BaTaS3 [#194], neutral V_{S} defect, 30-site supercell, all Δμ = 0 relative to the elemental phases; PET-MAD-S 1.6 (machine-learned potential); formation energy E_f 3.06 eV
HfZr2N3 [#164]; DFT-PBE; incompressibility 254 GPa
delafossite CuRhO2 (11-20), slab thickness = 6.1 Å; DFT-r2SCAN; E_surf 1.48 J m-2
Si2C [#6]; WC; computed VBM–CBM gap 0.00 eV
Lu2Pt2BiSb [#160]; DFT-PBE (remark: doubtful: it includes the strain energy of another functional's geometry); E_form -0.99 eV/atom
TiMo2SiC4 [#156], neutral V_{Mo} defect (site 3 of 4), 48-site supercell, all Δμ = 0 relative to the elemental phases; DFT-PBEsol; formation energy E_f 2.67 eV
Ga2NP [#160]; DFT-PBEsol; E_form -0.24 eV/atom
TiPdAlAs (100) [#31], slab thickness = 5.4 Å; DFT-PBEsol (remark: doubtful); mean density of states in a window of roughly ±0.2 eV centred on E_F 0.396 states/eV per atom